Simulation summary

At the r2SCAN on r2SCAN+rVV10 geometries level, a C atom (bonded to H, 2 C and Mg; C-C 1.41 to 1.42 Å, C-Mg 2.48 Å; one of 5 alike) of intact adsorbed MgCp2 on p(2×1)-O/Mo(110) (0.5 ML, threefold hollow) (adsorption density 0.89 nm⁻²) (remark: partly dissociated, with a bond stretched by over 18%) shows a ground-state partial charge on C from Bader analysis of -0.21 e, a final-state Bader charge of C, including the core-hole charge of -1.28 e, a core-hole-induced increase in the adsorbate's Bader electron count (overestimates CT) of 0.39 and a spread of the C 1s initial-state shifts across like atoms (highest minus lowest) of 0.13 eV.
At the optB88-vdW//rev-vdW-DF2 level, CHCCHCO adsorbed on the Co (0001) facet (remark: the same calculation in rev-vdW-DF2 missed its lab check on binding energies) shows a harmonic Gibbs free energy of adsorption at 10 Pa and 200 °C of -2.18 eV, a harmonic Gibbs free energy of adsorption at 10 Pa and 300 °C of -1.87 eV and a harmonic Gibbs free energy of adsorption at 10 Pa and 400 °C of -1.56 eV.
According to PBEsol + a wind-force scattering model, the jump of one host Ti atom into a neighboring Ti vacancy in TiSi2 [Cmcm] (3.31 Å jump with fractional vector 0, -0.21, 0.5) (remark: the same calculation in r2SCAN missed its lab check; its sign is often wrong in transition metals) has an electromigration wind-force coefficient K, Z*_wind × ρ, with j parallel to the jump vector (negative = force in the direction of electron flow) of 291 μΩ cm.
According to r2SCAN meta-GGA, Pt on Si's site in 3C-SiC [F-43m] (charge +2) has an off-center displacement of Pt of 0.01 angstrom.